DFT results

1. Zr-Ru-In compound Zr<sub>3</sub>Ru<sub>4</sub>In (R-3m, rhombohedral): r²SCAN elastic constant (C11) 307 GPa, elastic constant (C12) 130 GPa, elastic constant (C13) 140 GPa, elastic constant (C33) 302 GPa, elastic constant (C44) 96.2 GPa, elastic constant (C14) 11.0 GPa
2. niobium nickel carbide Nb<sub>3</sub>NiC (Cmcm, orthorhombic): r²SCAN elastic constant (C44) 99.8 GPa, elastic constant (C55) 111 GPa, elastic constant (C66) 90.6 GPa
3. TaPt2Zn (P4/mmm): r²SCAN elastic constant (C11) 394 GPa, elastic constant (C12) 113 GPa, elastic constant (C13) 171 GPa, elastic constant (C33) 292 GPa, elastic constant (C44) 117 GPa, elastic constant (C66) 68.5 GPa
4. Gd3Y13O24 (P1): r²SCAN elastic constant (C45) 9.3 GPa, elastic constant (C46) 0.0 GPa, elastic constant (C56) 0.0 GPa
5. NdZn3 (Pnma): r²SCAN elastic constant (C44) 34.0 GPa, elastic constant (C55) 36.0 GPa, elastic constant (C66) 45.5 GPa
6. Mg-Hf-Rh compound Mg<sub>2</sub>HfRh<sub>3</sub> (P-3m1, trigonal): r²SCAN elastic constant (C11) 253 GPa, elastic constant (C12) 105 GPa, elastic constant (C13) 99.1 GPa, elastic constant (C33) 262 GPa, elastic constant (C44) 71.9 GPa, elastic constant (C14) 4.1 GPa
7. tantalum indium boride Ta<sub>2</sub>InB (P6<sub>3</sub>/mmc, hexagonal): r²SCAN elastic constant (C11) 307 GPa, elastic constant (C12) 103 GPa, elastic constant (C13) 105 GPa, elastic constant (C33) 286 GPa, elastic constant (C44) 121 GPa
8. bismuth nickel oxide Bi<sub>2</sub>NiO<sub>6</sub> (Pnnm, orthorhombic): r2SCAN+U elastic constant (C44) 69.9 GPa, elastic constant (C55) 41.6 GPa, elastic constant (C66) 80.0 GPa
9. Ba2MgRh4Sb3 (P-4m2): r²SCAN elastic constant (C11) 125 GPa, elastic constant (C12) 61.0 GPa, elastic constant (C13) 79.3 GPa, elastic constant (C33) 119 GPa, elastic constant (C44) 40.2 GPa, elastic constant (C66) 21.0 GPa
10. tin monoxide (I4/m, tetragonal): r2SCAN+rVV10 (remark: elastically unstable) elastic constant (C16) -1.4 GPa
11. zinc platinum tantalum oxide ZnPtTaO<sub>6</sub> (P4<sub>2</sub>nm, tetragonal): r²SCAN elastic constant (C11) 235 GPa, elastic constant (C12) 185 GPa, elastic constant (C13) 159 GPa, elastic constant (C33) 386 GPa, elastic constant (C44) 71.1 GPa, elastic constant (C66) 158 GPa
12. calcium palladium nitride Ca<sub>4</sub>PdN (C2/c, monoclinic): r²SCAN elastic constant (C44) 19.7 GPa, elastic constant (C55) 31.3 GPa, elastic constant (C66) 15.4 GPa, elastic constant (C15) 2.2 GPa, elastic constant (C25) 4.8 GPa, elastic constant (C35) -7.3 GPa